PBE0-D3(BJ)//ωB97X-D3(BJ) gives the gas-phase ligand exchange Sc(Me-amd)Cp2 + SiH3N(CH3)2 → Sc(N(CH3)2)Cp2 + SiH3N(C(CH3)(NCH3))(CH3) (Me-amd: N,N'-dimethylacetamidinate) (remark: not checked against measurements) a H(TS) − ΣH(isolated starting reactants) at 298 K for step 2 of 2 on the singlet path of 69.0 kJ mol⁻¹.
PBE0-D3(BJ)//ωB97X-D3(BJ) predicts that the protonolysis reaction TaI₅ + (CH₃)₂NNH₂ → Ta(CH₃N(CH₃)NH)I4 + HI in the gas phase (remark: the same calculation in ωB97M-V missed its lab check on activation energies) has a H(TS) − ΣH(isolated starting reactants) at 298 K for step 2 of 2 on the singlet path of -41.9 kJ mol⁻¹.
PBE0-D3(BJ)//ωB97X-D3(BJ) predicts that the gas-phase protolysis Ru(CH3)Cp(CO)2 + CH3OH → Ru(CH3O)Cp(CO)2 + CH4 (remark: the same calculation in ωB97M-V missed its lab check on activation energies) has a H(TS) − ΣH(isolated starting reactants) at 298 K for step 2 of 2 on the singlet path of 66.7 kJ mol⁻¹.
PBE0-D3(BJ)//ωB97X-D3(BJ) gives the gas-phase reaction W(OH)₃Br₂ + H₂O → W(OH)₄Br + HBr (remark: the same calculation in ωB97M-V missed its lab check on activation energies; strong spin-orbit coupling is left out) a relative enthalpy of the transition state at 298 K, doublet path, step 2/2, versus separated reactants of -13.8 kJ mol⁻¹.
PW6B95-D3(BJ)//ωB97X-D3(BJ) gives the gas-phase reaction PtHF₅ + H₂ → PtH₂F₄ + HF (remark: the same calculation in ωB97M-V missed its lab check on activation energies; DFT didn't confirm the whole path; a species has a lower, rearranged form; strong spin-orbit coupling is left out) a relative enthalpy of the triplet transition state for step 2 of 2 at 298 K (separated reactants = 0) of -116.3 kJ mol⁻¹.
r2SCAN-D4//ωB97X-D3(BJ) gives the gas-phase ligand exchange Ru(MeCp)2 + AlCl3 → Ru(MeCp)Cl + Al(MeCp)Cl2 (remark: not checked against measurements) a H(TS) − ΣH(isolated starting reactants) at 298 K for step 1 of 2 on the singlet path of 36.8 kJ mol⁻¹.
ωB97M-V//ωB97X-D3(BJ) predicts that the vapor-phase conversion of RuOF₄ and Al(CH₃)₂Cl into RuOClF₃ and Al(CH₃)₂F by exchange of ligands (remark: not checked against measurements) has a H(TS) − ΣH(isolated starting reactants) at 298 K for step 1 of 2 on the singlet path of -38.4 kJ mol⁻¹.
PBE0-D3(BJ)//ωB97X-D3(BJ) gives RhCl(PF₃)₂ + SiHCl₃ → Rh(SiCl₃)(PF₃)₂ + HCl (silylation, gas phase) (remark: not checked against measurements) a H(TS) − ΣH(isolated starting reactants) at 298 K for step 1 of 2 on the singlet path of -61.4 kJ mol⁻¹.
PW6B95-D3(BJ)//ωB97X-D3(BJ) predicts that the gas-phase insertion RhCl3 + SiHCl → Rh(SiHCl2)Cl2 (remark: the same calculation in ωB97M-V missed its lab check on activation energies; a ground state's spin is unsure) has a H(TS) − ΣH(isolated starting reactants) at 298 K for step 2 of 2 on the singlet path of -372.1 kJ mol⁻¹.
PBE0-D3(BJ)//ωB97X-D3(BJ) predicts that the gas-phase reaction W(NH₂)₂Cl₄ + NH₃ → W(NH₂)₃Cl₃ + HCl (remark: the same calculation in ωB97M-V missed its lab check on activation energies) has a H(TS) − ΣH(isolated starting reactants) at 298 K for step 1 of 2 on the singlet path of 14.1 kJ mol⁻¹.
ωB97M-V//ωB97X-D3(BJ) predicts that the vapor-phase conversion of SiH₂I₂ and In(CH₃)₃ into SiHI₂CH₃ and InH(CH₃)₂ by exchange of ligands (remark: not checked against measurements; part of the path wasn't followed, so the barrier may be higher) has a singlet TS enthalpy at 298 K with respect to the isolated reactants of 73.6 kJ mol⁻¹.
PBE0-D3(BJ)//ωB97X-D3(BJ) predicts that the gas-phase oxidative addition RhCp + PH3 → RhH(PH2)Cp (remark: the same calculation in ωB97M-V missed its lab check on activation energies; one step's saddle wasn't found in DFT) has a relative enthalpy of the triplet transition state for step 2 of 2 at 298 K (separated reactants = 0) of -129.6 kJ mol⁻¹.